orthorhombic vanadium oxide (VO) (Pmmn, No. 59) was studied in r2SCAN+U, where its density equals 5.55 g/cm³ and its energy above competing phases equals -2 meV/atom. Measurements on VO (Fm-3m) find a density of 5.758 g/cm³.

orthorhombic calcium tantalum oxide (CaTa2O6) (Pbcn, No. 60) was studied in DFT-r2SCAN, where its density equals 7.28 g/cm³, its energy above competing phases equals 22 meV/atom and its cohesive energy equals 7.16 eV/atom.

Within DFT-r2SCAN, Rb2GaAlSn4 (P21) is found to have a density of 5.03 g/cm³, an energy above competing phases of 69 meV/atom and a cohesive energy of 2.79 eV/atom.

Ca4In2Te5 (R-3m) was studied in DFT-r2SCAN, where its density equals 4.77 g/cm³, its energy above competing phases equals 26 meV/atom and its cohesive energy equals 3.69 eV/atom.

Within DFT-r2SCAN, W4Re8Al8Si15Bi4Sb (I4/mmm) is found to have a density of 9.98 g/cm³, an energy above competing phases of 28 meV/atom, a cohesive energy of 5.43 eV/atom and a states at Fermi level of 0.13 per eV per atom.

Within DFT-r2SCAN, Mg3NbN3F (R3m) is found to have a density of 4.28 g/cm³, an energy above competing phases of 160 meV/atom, a cohesive energy of 4.86 eV/atom and a states at Fermi level of 0.21 per eV per atom.

Within DFT-r2SCAN, KMn2As2 (I4/mmm) is found to have a density of 4.38 g/cm³, an energy above competing phases of -27 meV/atom, a cohesive energy of 3.23 eV/atom and a states at Fermi level of 0.32 per eV per atom.

Within r2SCAN+rVV10, Mg3VS4 (I4/mmm) is found to have a density of 3.06 g/cm³, an energy above competing phases of 37 meV/atom and a cohesive energy of 4.41 eV/atom.

Within r2SCAN+rVV10, orthorhombic S3SiZn (C222_1, No. 20) is found to have a density of 3.06 g/cm³, an energy above competing phases of 10 meV/atom and a cohesive energy of 3.96 eV/atom.

tetragonal Pt5SbTe2 (I4/mmm, No. 139) was studied in r2SCAN+D4, where its density equals 14.24 g/cm³, its energy above competing phases equals 107 meV/atom and its states at Fermi level equals 0.59 per eV per atom.

monoclinic F2Mo3O7 (C2, No. 5) was studied in DFT-r2SCAN, where its density equals 4.32 g/cm³, its energy above competing phases equals -18 meV/atom, its cohesive energy equals 5.50 eV/atom and its states at Fermi level equals 0.26 per eV per atom.

tetragonal Al2As4BeSi (I-4, No. 82) was studied in DFT-r2SCAN, where its density equals 3.89 g/cm³, its energy above competing phases equals 16 meV/atom and its cohesive energy equals 3.83 eV/atom.

Within DFT-r2SCAN, rhombohedral MgNaScSe2Te (R3m, No. 160) is found to have a density of 4.02 g/cm³, an energy above competing phases of 33 meV/atom and a cohesive energy of 3.91 eV/atom.

rhombohedral yttrium rhodium nitride (YRhN2) (R-3m, No. 166) was studied in DFT-r2SCAN, where its density equals 7.94 g/cm³, its energy above competing phases equals 127 meV/atom and its cohesive energy equals 5.64 eV/atom.

orthorhombic Fe2GeN3 (Cmc2_1, No. 36) was studied in DFT-r2SCAN, where its density equals 5.53 g/cm³, its energy above competing phases equals 51 meV/atom, its cohesive energy equals 4.70 eV/atom and its states at Fermi level equals 0.14 per eV per atom.

Within DFT-r2SCAN, FeRuSi2 (Fm-3m) is found to have a density of 7.77 g/cm³, an energy above competing phases of 87 meV/atom, a cohesive energy of 5.47 eV/atom and a states at Fermi level of 0.08 per eV per atom.

Cu3Au-type MnNi3 was studied in DFT-r2SCAN, where its density equals 8.59 g/cm³, its energy above competing phases equals -33 meV/atom, its cohesive energy equals 4.48 eV/atom and its states at Fermi level equals 0.44 per eV per atom.

Within DFT-r2SCAN, orthorhombic Hf3V intermetallic (Cmcm, No. 63) is found to have a density of 11.80 g/cm³, an energy above competing phases of 100 meV/atom, a cohesive energy of 5.84 eV/atom and a states at Fermi level of 0.54 per eV per atom.

Within DFT-r2SCAN, rhombohedral AsCuGeSe (R3m, No. 160) is found to have a density of 5.54 g/cm³, an energy above competing phases of -4 meV/atom, a cohesive energy of 3.48 eV/atom and a states at Fermi level of 0.12 per eV per atom.

Within DFT-r2SCAN, TiRuZnSi (F-43m) is found to have a density of 7.43 g/cm³ and a cohesive energy of 4.71 eV/atom.

Within r2SCAN+rVV10, monoclinic Br5Ge2Na (C2, No. 5) is found to have a density of 3.94 g/cm³, an energy above competing phases of 35 meV/atom and a cohesive energy of 2.91 eV/atom.

trigonal Ba4Hf7O24PtRa4 (P-3m1, No. 164) was studied in DFT-r2SCAN, where its density equals 9.04 g/cm³, its energy above competing phases equals 11 meV/atom and its cohesive energy equals 6.67 eV/atom.

monoclinic Al2La2O11Sr3 (C2/c, No. 15) was studied in DFT-r2SCAN, where its density equals 5.48 g/cm³, its energy above competing phases equals 24 meV/atom and its cohesive energy equals 5.89 eV/atom.

Within r2SCAN+rVV10, rhombohedral Sb2Se2Te (R-3m, No. 166) is found to have a density of 6.07 g/cm³, an energy above competing phases of 47 meV/atom and a cohesive energy of 2.89 eV/atom.

Within DFT-r2SCAN, monoclinic O8PRbSb2 (C2/c, No. 15) is found to have a density of 4.83 g/cm³, an energy above competing phases of -32 meV/atom and a cohesive energy of 4.59 eV/atom.

trigonal mercury indium selenide (HgIn2Se2) (P-3m1, No. 164) was studied in r2SCAN+rVV10, where its density equals 6.45 g/cm³ and its cohesive energy equals 2.76 eV/atom.

InTe3 (Im-3m) was studied in r2SCAN+rVV10, where its density equals 6.69 g/cm³, its energy above competing phases equals 130 meV/atom, its cohesive energy equals 2.68 eV/atom and its states at Fermi level equals 0.55 per eV per atom.

Within DFT-r2SCAN, cubic BaBiKNbO6 (F-43m, No. 216) is found to have a density of 6.43 g/cm³, an energy above competing phases of 55 meV/atom, a cohesive energy of 5.21 eV/atom and a states at Fermi level of 0.19 per eV per atom.

tetragonal beryllium vanadium oxide (Be3V2O8) (P-4, No. 81) was studied in DFT-r2SCAN, where its density equals 3.21 g/cm³, its energy above competing phases equals 121 meV/atom and its cohesive energy equals 5.93 eV/atom.

Within revTPSS, cubic Ca4MgNi intermetallic (F-43m, No. 216) is found to have a density of 2.24 g/cm³ and a states at Fermi level of 0.80 per eV per atom.

PdPo7O16 (P1) was studied in DFT-r2SCAN, where its density equals 8.93 g/cm³, its energy above competing phases equals 36 meV/atom and its cohesive energy equals 3.67 eV/atom.

Within vdW-DF-cx, Tl2S (P-3m1) is found to have a density of 8.25 g/cm³, an energy above competing phases of 15 meV/atom and a states at Fermi level of 0.08 per eV per atom. In the lab, Tl2S (hexagonal, R-3) shows a density of 8 g/cm³.